Computed values

amorphous InGaZnO4 of low density (4.75 g/cm³), In atom (with a share of the trapped electrons; neighbours O at 2.11, 2.15, 2.20 and 2.24 Å; nearest metal Ga at 2.88 Å; 1.74 Å from the defect) at an O vacancy (charge 0; the missing O was bonded to 2 In and 1 Ga; nearest metals Ga at 1.4 Å, In at 1.7 Å, In at 2.3 Å, Ga at 3.3 Å and Zn at 3.8 Å) | r²SCAN (remark: such values missed their lab check, which had only other elements; a learned potential made the glass; the sign means little, as η is near 1) | quadrupole coupling C_Q of ¹¹⁵In 122 MHz | field-gradient asymmetry η 0.91